Calculated properties

| Crystal | Symmetry | Case | Method | Remark | Result |
|---|---|---|---|---|---|
| AlGa2ScO6 | #146 | V_Ga (q = 0) defect (site 2 of 2), 40-atom cell | DFT (LDA) | - | total magnetic moment per cell 2.999 Bohr magnetons; maximum spin magnetic moment on a single atom 0.376 Bohr magnetons |
| TiZrBa2O6 | #8 | V_O (q = 0) defect (next to 2 Zr), 30-atom cell | DFT-PBEsol | doubtful: the moment doesn't fit the electron count, so bands are partly filled on this k-mesh | total magnetic moment per cell 1.383 Bohr magnetons; maximum spin magnetic moment on a single atom 0.070 Bohr magnetons |
| Sn2ZrGeO8 | #82 | V_Sn (q = 0) defect (4-fold site), 24-atom cell | DFT-PBE | - | total magnetic moment per cell 4 Bohr magnetons; maximum spin magnetic moment on a single atom 0.568 Bohr magnetons |
| Hf2GeSiO8 | #82 | Bi_Hf defect (site 1 of 2), 1 in 4 | revPBE | doubtful | total magnetic moment per cell 0.418 Bohr magnetons; maximum spin magnetic moment on a single atom 0.077 Bohr magnetons |
| 2H-ZnS | - | Al_Zn defect, 1 in 18 | DFT (LDA) | doubtful | total magnetic moment per cell 0.003 Bohr magnetons; maximum spin magnetic moment on a single atom 0.000 Bohr magnetons |
| InScY6N8 | #12 | Ba_Y defect (site 2 of 3), 1 in 12 | DFT (LDA) | doubtful: a missing or small moment may come from starting with too little spin, or none | total magnetic moment per cell 0.000 Bohr magnetons; maximum spin magnetic moment on a single atom 0.000 Bohr magnetons |
| Al4PAs2Sb | Pmm2 | Se substituting for P, 1 in 4 | revPBE | doubtful | total magnetic moment per cell 0.236 Bohr magnetons; maximum spin magnetic moment on a single atom 0.005 Bohr magnetons |
| vacancy-ordered double perovskite Rb2PdCl6 | Fm-3m | Ba substituting for Rb, 1 in 8 | DFT-PBEsol | doubtful | total magnetic moment per cell 0.203 Bohr magnetons; maximum spin magnetic moment on a single atom 0.023 Bohr magnetons |
| MnLi3O2F2 | #65 | Ni_Mn defect, 1 in 4 | PBE+U | - | total magnetic moment per cell 3 Bohr magnetons; maximum spin magnetic moment on a single atom 3.821 Bohr magnetons |
| GeSi2 | #156 | Al_Si defect (next to 4 Si), 1 in 16 | MS2 | doubtful | total magnetic moment per cell 0.217 Bohr magnetons; maximum spin magnetic moment on a single atom 0.012 Bohr magnetons |
| Ruddlesden-Popper PbBa2O4 | #139 | F_O defect (2-fold site), 25% F | DFT-PBE | doubtful | total magnetic moment per cell 0.167 Bohr magnetons; maximum spin magnetic moment on a single atom 0.041 Bohr magnetons |
| SnHfSi2O8 | #119 | Al_Si defect (site 2 of 2), 1 in 6 | DFT-PBEsol | doubtful | total magnetic moment per cell 0.487 Bohr magnetons; maximum spin magnetic moment on a single atom 0.041 Bohr magnetons |
| Bi2V2O7Cl | P1 | close pair | r2SCAN+rVV10 | - | total magnetic moment per cell 2 Bohr magnetons; maximum spin magnetic moment on a single atom 1.351 Bohr magnetons |
| cubic ZrZnF6 | - | F_i (q = 0) defect, 32-atom cell | DFT-PBE | - | total magnetic moment per cell 1 Bohr magnetons; maximum spin magnetic moment on a single atom 0.459 Bohr magnetons |
| B6P | #166 | V_P (q = 0) defect, 28-atom cell | DFT-r2SCAN | - | total magnetic moment per cell 0.999 Bohr magnetons; maximum spin magnetic moment on a single atom 0.331 Bohr magnetons |
| InScCS | #156 | V_C (q = 0) defect, 36-atom cell | AM05 | doubtful | total magnetic moment per cell 0.233 Bohr magnetons; maximum spin magnetic moment on a single atom 0.051 Bohr magnetons |
| chalcopyrite ZnGeAs2 | - | V_As (q = 0) defect, 32-atom cell | DFT-PBE | doubtful: the moment doesn't fit the electron count, so bands are partly filled on this k-mesh | total magnetic moment per cell 0.538 Bohr magnetons; maximum spin magnetic moment on a single atom 0.027 Bohr magnetons |
| PtCs2C2 | #164 | V_C (q = 0) defect, 30-atom cell | DFT-PBE | - | total magnetic moment per cell 2 Bohr magnetons; maximum spin magnetic moment on a single atom 1.207 Bohr magnetons |
| Ge4Si | C2/m | neutral Ge vacancy (site 4 of 4), 30-atom cell | DFT-PBEsol | doubtful | total magnetic moment per cell 0.197 Bohr magnetons; maximum spin magnetic moment on a single atom 0.019 Bohr magnetons |
| BiAl3AsSb | #156 | Pb_Al defect (next to 1 As and 3 Sb), 1 in 12 | DFT-HSE06 | doubtful | total magnetic moment per cell 0.000 Bohr magnetons; maximum spin magnetic moment on a single atom 0.000 Bohr magnetons |
| TiZrPb2O6 | #25 | Ta_Zr defect, 1 in 4 | AM05 | doubtful | total magnetic moment per cell 0.082 Bohr magnetons; maximum spin magnetic moment on a single atom 0.018 Bohr magnetons |
| Ag2NaBr2I | #156 | V_I (q = 0) defect, 24-atom cell | DFT-PBEsol | doubtful: the moment doesn't fit the electron count, so bands are partly filled on this k-mesh | total magnetic moment per cell 0.554 Bohr magnetons; maximum spin magnetic moment on a single atom 0.049 Bohr magnetons |
| ordered Sn0.5Ge2.5N4 | #216 | V_Ge (q = 0) defect (6-fold site), 28-atom cell | DFT-PBE | doubtful | total magnetic moment per cell 4 Bohr magnetons |
| MnRb2S2 | #72 | Ba_Rb defect, 25% Ba | DFT-r2SCAN | - | total magnetic moment per cell 9 Bohr magnetons; maximum spin magnetic moment on a single atom 4.014 Bohr magnetons |